At the r²SCAN+rVV10 level, Sn3Ge19Si4 [C2] shows a formation enthalpy of 0.03 eV per atom.